[r²SCAN+rVV10//rev-vdW-DF2] reaction MoCp(CO)2(NO)* + O* → Mo(CO)2(NO)* + cyclo[CH(O)CHCHCHCH]* on Mo(110) (remark: the same calculation in rev-vdW-DF2 missed its lab check; the path may rise further; only an estimate, as no saddle converged): reaction barrier referenced to the separately adsorbed reactants = 5.23 eV
[optB88-vdW//rev-vdW-DF2] cyclo[C(C(CH₃)₂)CH(O)CHC(CH₂)CHCH]* + O* → cyclo[C(C(CH₂)(CH₃))CH(O)CHC(CH₂)CHCH]* + OH* on Ru(0001) (remark: the same calculation in rev-vdW-DF2 missed its lab check): reaction barrier referenced to the separately adsorbed reactants = 1.11 eV
[RPBE//rev-vdW-DF2] hydrogen abstraction from CH₃CH₂OH* by hfac* yielding CH₃CH₂O* and Hhfac* on the (111) face of iridium, Hhfac: hexafluoroacetylacetone (enol), hfac: hexafluoroacetylacetonate (remark: a lower minimum lies just before the saddle; the top lies below the separated reactants or products): reaction barrier referenced to the separately adsorbed reactants = 0.16 eV
[r²SCAN+rVV10//rev-vdW-DF2] AlH₃Cl* + ScCl₂* → AlH₂Cl* + ScHCl₂* on Al₃Sc(111) (Al/Sc termination) (remark: the same calculation in rev-vdW-DF2 missed its lab check; the barrier may be too low, as DFT didn't follow the whole path; a lower minimum lies just before the saddle; the top lies below the separated reactants or products): reaction barrier referenced to the separately adsorbed reactants = -0.63 eV
[optB88-vdW//rev-vdW-DF2] surface reaction CH₂CHCH(ads) + O(ads) → CH₂CHC(ads) + OH(ads) on Rh(111) (remark: the same calculation in rev-vdW-DF2 missed its lab check): reaction barrier referenced to the separately adsorbed reactants = 1.33 eV
[RPBE//rev-vdW-DF2] the reaction Cu(P(CH3)3)(acac)* + O* → Cu(CH3C(O)CHC(CH2)O)(P(CH3)3)* + OH* on Cu(111), acac: acetylacetonate: reaction barrier referenced to the separately adsorbed reactants = 0.65 eV
[RPBE//rev-vdW-DF2] the reaction Ti(N(CH3)2)* + H* → Ti* + HN(CH3)2* on Si-terminated C49-TiSi2(021) (axes a < c < b): reaction barrier referenced to the separately adsorbed reactants = 2.28 eV
[RPBE//rev-vdW-DF2] reaction NH* + O* → OH* + N* on Si-terminated TaSi₂(101̄2) (remark: the surface itself rearranges): reaction barrier referenced to the separately adsorbed reactants = 1.19 eV
[r²SCAN+rVV10//rev-vdW-DF2] NH₃(a) + O(a) → NH₂(a) + OH(a) step at the silicon-terminated (011) plane of IrSi (indexed with b < a < c) (remark: the same calculation in rev-vdW-DF2 missed its lab check; a lower minimum lies just before the saddle; the saddle is mainly another motion than the bond's breaking; the top lies below the separated reactants or products): reaction barrier referenced to the separately adsorbed reactants = -0.40 eV
[rev-vdW-DF2] the reaction Ta(C2H5)(CH3)3Cl* + H* → Ta(CH3)3Cl* + C2H6* on Al-terminated Al3Ta(110) (remark: this method missed its lab check; a lower minimum lies just before the saddle; only an estimate, as no saddle converged): reaction barrier referenced to the separately adsorbed reactants = 0.53 eV
[RPBE//rev-vdW-DF2] the reaction Ti(N(CH3)2)2* + H* → Ti(N(CH3)2)* + HN(CH3)2* on Al-terminated γ-TiAl(110) (remark: may include the slab's own magnetism; the saddle is only one stage's, and another may be higher; DFT didn't follow the whole path): reaction barrier referenced to the separately adsorbed reactants = 1.49 eV
[r²SCAN+rVV10//rev-vdW-DF2] reaction Ni(iPr-dad)* + O* → Ni(CH3CH(CH3)NCHCHNC(CH3)CH3)* + OH* on Ni(111), iPr-dad: 1,4-diisopropyl-1,4-diazabutadiene (remark: the same calculation in rev-vdW-DF2 missed its lab check): reaction barrier referenced to the separately adsorbed reactants = 0.71 eV
[r²SCAN+rVV10//rev-vdW-DF2] elementary step Al(N(CH₃)₂)3* + RuF₅* → Al(N(CH₃)₂)3F* + RuF₄* over RuAl(100) with Al termination (remark: the same calculation in rev-vdW-DF2 missed its lab check; the saddle has no imaginary mode on a rigid slab; further bonds break past the saddle): reaction barrier referenced to the separately adsorbed reactants = 0.01 eV